First-principles data

r²SCAN+rVV10 predicts that the band of the bend of OH bonded to Si (mixed with the Si-O stretch of OH bonded to Si; motion of the slab's own bonds; one mode per cell) at the reacting site before the step O-H* + Ir(MeCp)(chd) → O-Ir(chd)* + MeCpH (chd = 1,3-cyclohexadiene) on α-cristobalite SiO2(101) with 4.9 single silanols per nm² (1.6 nm² cell) has a portion of the band attributable to the stated motion of 60 %.